crystal  symmetry  case  functional  DOS within ~0.4 eV of EF [states/eV per atom]
Sc4AsSe3  I4/mmm  Si substituting for As, 1 in 4  HSE12  0.311